When Cl substituting for I (site 2 of 2) in Ru2Br3I3 (space group Amm2) (1 in 12) is calculated with PBE+D3(BJ), the lattice constant a is 5.949 Å, the lattice constant b is 11.49 Å, the cell parameter along the c axis is 6.643 Å, the average of the 2 shortest interatomic distances from the doping site is 2.373 Å and the change in average atomic volume is -0.797 %.
When Pd_Cu (site 2 of 2) in Cu4InGa3O8 (space group #10) (with 25% palladium) is calculated with r²SCAN, the lattice constant a is 5.291 Å, the lattice constant b is 3.025 Å, the cell parameter along the c axis is 11.68 Å, the average of the 2 shortest interatomic distances from the doping site is 1.998 Å and the change in average atomic volume is 0.918 %.
We ran GGA-PBE on Zn_In (site 3 of 3) in In6AsSb5 (space group #115) (1 out of 12) and found that its lattice constant a is 4.588 Å, its cell parameter along the c axis is 19.74 Å, its average of the 4 shortest interatomic distances from the doping site is 2.689 Å and its change in average atomic volume is -1.921 %.
We ran GGA-PBE on Cd2SSe (space group P3m1) and found that its lattice constant a is 4.291 Å, its cell parameter along the c axis is 7.007 Å, its density ρ is 4.992 g/cm^3, its ⟨d_NN⟩ is 2.600 Å and its average distance from Se to its 4 nearest neighbors is 2.666 Å.
We ran GGA-PBEsol on cubic BAs and found that its lattice constant a is 4.776 Å. In experiments on it, a = 4.777 Å (cubic, 298 K).
When Fe substituting for Ni in Co3Ni2Si10 (space group P-1) (1 in 4) is calculated with LDA, the lattice constant a is 3.740 Å, the lattice constant b is 6.474 Å, the cell parameter along the c axis is 8.363 Å, the average of the 8 shortest interatomic distances from the doping site is 2.275 Å and the change in average atomic volume is -0.074 %.
When Ta_Nb in Ti2NbCN2 (space group #164) (with 25% tantalum) is calculated with GGA-PBE, the lattice constant a is 3.057 Å, the cell parameter along the c axis is 7.556 Å, the average of the 6 shortest interatomic distances from the doping site is 2.172 Å and the change in average atomic volume is 0.055 %.
We ran GGA-PBEsol on Li_Cu in TiCuAl4 (space group #65) (1 out of 4) and found that its lattice constant a is 9.014 Å, its lattice constant b is 11.12 Å, its cell parameter along the c axis is 4.338 Å, its average of the 10 shortest interatomic distances from the doping site is 2.640 Å and its change in average atomic volume is 1.035 %.
We ran GGA-PBE on NaCuAs (space group #194) and found that its lattice constant a is 4.056 Å, its cell parameter along the c axis is 8.937 Å, its density ρ is 4.212 g/cm^3, its ⟨d_NN⟩ is 2.640 Å and its closest atom–atom distance is 2.341 Å.
When Cl_O in Al2O3 (space group #148) (1 out of 24) is calculated with GGA-PBEsol, the lattice constant a is 4.904 Å, the cell parameter along the c axis is 13.72 Å, the average of the 4 shortest interatomic distances from the doping site is 2.360 Å and the change in average atomic volume is 5.333 %.
We ran r²SCAN on Ga_Al (site 2 of 4) in Al8As7Sb (space group #5) (1 out of 16) and found that its lattice constant a is 12.83 Å, its lattice constant b is 5.738 Å, its cell parameter along the c axis is 11.47 Å, its average of the 4 shortest interatomic distances from the doping site is 2.501 Å and its change in average atomic volume is -0.057 %.
We ran LDA on GaAl5Sb6 (space group #156) and found that its lattice constant a is 4.328 Å and its cell parameter along the c axis is 21.17 Å.
We ran GGA-PBEsol on N_C in rocksalt TiC (1 out of 16) and found that its lattice constant a is 4.294 Å, its average of the 6 shortest interatomic distances from the doping site is 2.144 Å and its change in average atomic volume is -0.403 %.
We ran GGA-PBE on hexagonal close-packed Lu and found that its lattice constant a is 3.513 Å, its cell parameter along the c axis is 5.462 Å, its density ρ is 9.956 g/cm^3, its ⟨d_NN⟩ is 3.402 Å and its closest atom–atom distance is 3.402 Å. Experiment gives Lu (P63/mmc) a = 3.5, c = 5.55 Å (hcp, 298 K) and a density of 9.841 g/cm³ (hexagonal).
We ran GGA-PBEsol on AlSb (space group #63) and found that its lattice constant a is 5.605 Å, its lattice constant b is 6.273 Å and its cell parameter along the c axis is 5.220 Å.
When Ta_Mo in MoGeSi (space group #107) (1 out of 9) is calculated with GGA-PBEsol, the lattice constant a is 3.252 Å, the cell parameter along the c axis is 8.045 Å, the average of the 10 shortest interatomic distances from the doping site is 2.676 Å and the change in average atomic volume is 0.885 %.